Br substituting for Cl in Cu3TeS3Cl in R3m (1 in 4) was studied in DFT (PBEsol), where its energy of substitution equals 0.31 eV.

The point defect Mn_Ta in VTaC2 in I41/amd, no. 141 (1 in every 8 substituted) was studied in DFT (PBEsol), where its energy of substitution equals 2.10 eV.

Within DFT (PBE), the point defect Pd_Ni in NiRuCuAl in F-43m, no. 216 (1 in every 8 substituted) is found to have an energy of substitution of 0.15 eV.

Within r2SCAN meta-GGA, the point defect Co_Ga in InGaNSb in R3m, no. 160 (1 in every 7 substituted) is found to have an energy of substitution of 0.15 eV.